Calculated properties

- tetragonal SrCa<sub>2</sub>Ga (space group P4mm): r²SCAN calculated band gap 0.00 eV